With SCAN+rVV10, we obtain for Cs2LiYBr6 [Fm-3m] a computed smallest direct gap of 4.553 eV. In experiments on Cs2LiYBr6 (Fm-3m), the band gap is 5.7 eV.
Calculations on rhombohedral bismuth iron oxide ((0001)-plane biaxial strain: -2%) with LAK yield a magnetic moment of 0.00 μB per atom. As measured, BiFeO3 (perovskite) has a saturation moment per atom of 0.01 μB (in a saturating field, 5 K, weak ferromagnetism of canted antiferromagnet, epitaxial film, SQUID magnetometry).
Calculations on Ti₂RuCu [#123] with PBEsol yield a formation energy of -0.38 eV per atom.
With PBEsol, we obtain for LaBiV2O8 [I-4m2] a bulk modulus of 118 GPa.
With PET-OMat-S (machine-learned potential), we obtain for Ba₂CaSe₃ [#164] an elastic constant C44 of 29.34 GPa, a Poisson's ratio (Hill average) of 0.254, a longitudinal speed of sound in a polycrystal of 3.900 km/s, a transverse speed of sound in a polycrystal of 2.240 km/s and an elastic Debye temperature of 229.6 K.
Calculations on NiCrF₆ [#148] (cell parameters taken from NiMoF₆) with PBEsol0 yield a magnetic moment of 0.00 μB per atom.
With SevenNet-l3i5 (machine-learned potential), we obtain for purple plague (AuAl2) [Fm-3m] (-1.2% biaxial strain in the (001) plane) a lowest optical phonon at the zone centre (negative if imaginary) of 194.2 cm⁻¹.
Calculations on Cs₂GeCl₅Br [#107] (under uniaxial strain of +0.8% in the [110] direction) with PBEsol (remark: without LO-TO splitting) yield a highest zone-center phonon of 296 cm⁻¹.